DFT results

With HSE06, we obtain for a Zr atom (bonded to 7 O at 2.10 to 2.27 Å; 2.8 Å from the defect's centre; 4.1 Å into the orthorhombic Hf0.5Zr0.5O2 from the interface) at interstitial H (charge +1; 3.9 Å into the orthorhombic Hf0.5Zr0.5O2 from the interface) in a stack of Hf0.5Zr0.5O2 (orthorhombic, (100) orientation) on SiO2 (amorphous) (remark: one small model of the interface; the alloy is an ordered stand-in) an intrinsic-atomic-orbital (IAO) charge of Zr (ground state) of 1.62 e.
Calculations on a Zr atom (bonded to 6 O at 2.03 to 2.31 Å; 2.5 Å from the defect's centre; 4.1 Å into the amorphous ZrO2 from the interface) at an O vacancy (charge +1; spin moment 1 μB; 5.6 Å into the amorphous ZrO2 from the interface) in a stack of amorphous ZrO2 on amorphous Al2O3 with HSE06 (remark: one small model of the interface; includes a wider rearrangement of the stack) yield an intrinsic-atomic-orbital (IAO) charge of Zr (ground state) of 1.32 e.